Simulation summary

Crystal	Method	Ionization energy [eV]
(100)-oriented ullmannite-type BiIrTe surface	r2SCAN+rVV10	4.80